Simulation summary

RhGa/diamond(001) by DFT (r2SCAN) -> interface energy E_int 4.05 J m⁻²
Ta on AlGaN2(0001) by DFT (r2SCAN) -> interface energy E_int -0.74 J m⁻²
C2/m TaSb2(001)/Pa-3 CuS2(110) interface by r2SCAN+rVV10 -> work of separation per unit area 3.25 J m⁻², minimum distance across the interface d_min 2.38 Å, Φ(TaSb2) − Φ(CuS2) -1.64 eV
Pnma GeSe(001) on P21/c LaTaO4(001) by r2SCAN+rVV10 -> work of separation per unit area 0.47 J m⁻², minimum distance across the interface d_min 1.79 Å, interface dipole (ID) 1.20 eV
vertical MoSeS/BiOBr heterostructure of monolayers by r2SCAN+rVV10 -> binding energy between the layers 13.79 meV/Å^2, interlayer separation 3.396 Å, interfacial dipole shift 0.078 eV
Zr_Mo at the MoSi2(001)/Si(110) interface, 0.8×10¹⁴ atoms/cm² by DFT (r2SCAN) (remark: an idealized interface; this method failed its lab check) -> change in n-type Schottky barrier height (doped − undoped) 0.00 eV
Ni2Ge/InGaAs2(110) by r2SCAN with HSE06 band edges (remark: this method failed a lab check: a barrier's change between two contacts on one III–V crystal; this method failed a lab check: a barrier's change between two nitrides or other such compounds on Si or Ge) -> Ec − EF at the interface -0.18 eV, EF − Ev at the interface 0.70 eV
C2/c Ta2O5(100)/P4_2/mnm MgF2(110) by r2SCAN+rVV10 with HSE06 band edges -> ΔEv (Ta2O5 relative to MgF2) 2.28 eV, ΔEc (Ta2O5 relative to MgF2) -2.67 eV
crystalline Ag–HfO2 interface, interfacial oxygen 2 nm⁻² by DFT (r2SCAN) (remark: a learned potential made the glass; this method failed its lab check) -> metal gate effective work function 5.382 eV
HfO2(001) (tetragonal zirconia structure)/Ru(0001) interface by r2SCAN+rVV10 -> interface spacing 1.81 Å
N-ended TaN(0001) (tungsten carbide structure)/RuAl(110) interface by r2SCAN+rVV10 -> interface spacing 1.57 Å
ScNi2Ga/6H-SiC(0001) by r2SCAN with HSE06 band edges (remark: this method failed its lab check) -> Ec − EF at the interface 0.87 eV, EF − Ev at the interface 2.03 eV
junction between GaSb and HgxCd1−xSe (x = 0.3125) on GaSb(110) by HSE06 + SOC (remark: this method failed a lab check: barrier for electrons) -> ΔEc (Hg0.3125Cd0.6875Se relative to GaSb) -0.919 eV
Ru/AlAs(110) by DFT (r2SCAN) -> interface energy E_int 1.39 J m⁻²
Yb3Ge5/6H-SiC(0001) by DFT (r2SCAN) -> interface energy E_int 1.97 J m⁻²
P4/mbm V3B2(100)/Fm-3m NiO(100) interface by r2SCAN+rVV10 (remark: this method failed a lab check: work of separation) -> work of separation per unit area 3.84 J m⁻²